crystal & space group & theory & result \\
\hline
UNiAs2 & P4/nmm & r2SCAN & density 10.14 g/cm3; energy relative to competing phases 14 meV per atom; atomisation energy per atom 4.73 eV atom⁻¹; N(E_F) 0.58 per eV per atom \\
Sr2GaUO6 & P21/c & r2SCAN & density 7.10 g/cm3; atomisation energy per atom 6.01 eV atom⁻¹ \\
PbFCl-type BaHBr & - & PBE & heat of formation -1.45 eV atom⁻¹ \\
Cu2Mg2Se2S & R-3m & HSEsol & heat of formation -0.95 eV atom⁻¹ \\